[r²SCAN+rVV10] one H atom on suspended 1H-WS2 monolayer with a closest-spaced top–bottom pair of S vacancies (remark: barely checked against measurements): binding energy (at its deepest site, against the free atom, positive if bound) = 2.52 eV, energy relative to ½ H2 (at its deepest site) = -0.20 eV, energy relative to an adatom on the pristine sheet (at its deepest site) = -2.06 eV
[r²SCAN+rVV10 on rescaled r²SCAN geometries] Ni3Si [Pm-3m, cubic], one I atom captured by the Si monovacancy (remark: not checked against measurements; the lowest interstitial has a host atom off its site, which may take a high barrier to reach; the whole cell distorts with the interstitial, so it may depend much on the cell's size; the small cell strains the interstitial, raising its energy): log10 of the vacancies per host atom needed to trap half of the I (100 °C) = -96.3, log10 of the vacancies per host atom needed to trap half of the I (400 °C) = -52.8, log10 of the vacancies per host atom needed to trap half of the I (800 °C) = -32.5
[r2SCAN meta-GGA] TiTaN2 [I41/amd, tetragonal], Mg_{Ti}, ordered phase of the alloy (remark: not checked against measurements): solution energy (against bulk Mg and bulk Ti) = 0.62 eV
[DFT (PBEsol)] Al [Fm-3m, cubic], randomly distributed Cu_Al substitutional defects, 5.8 for every 100 atomic sites of the perfect crystal: shortest distance from Cu to the nearest Cu = 2.84 Å, shortest distance from Cu to the nearest Al = 2.64 Å, shortest distance from Al to the nearest Al = 2.67 Å
[r2SCAN meta-GGA] baddeleyite-type HfO2, La_{Hf}–C_{O} complex, charge 0, at a 4-fold site of O, C1 symmetry, local vibrational mode: the highest of 2, mainly a stretch of O-C: share of the mode's kinetic energy (on the defect's C) = 0.57, share of the mode's kinetic energy (on an O 1.41 Å from the defect's C) = 0.42
[RPBE//r²SCAN+rVV10] FeF3(01-12) at its fivefold site, reaction Fe(hfac)3* → Fe vacancy + Fe(hfac)3(g) at a top Fe atom (originally bonded to 5 F), 1.33 nm² cell (remark: not checked against measurements; a state may be metastable; another spin state is close in energy; crowded by its periodic images): desorption energy of the etch product = -1.22 eV
[PBE0-D3(BJ)//ωB97X-D3(BJ)] gas-phase ion-pair formation e⁻ + ScEt2(OH) → ScEt2⁺ (rearranged) + OH⁻ + e⁻ (remark: not checked against measurements): thermochemical threshold energy at 0 K = 9.18 eV
[r²SCAN+rVV10] tetragonal (P42/nmc) ZrO2 with Si on 3.12% of the cation sites and Ce on 3.12% of the cation sites, stress-free, one quasi-random Zr30SiCeO64 cell: volume per cation site = 33.61 Å³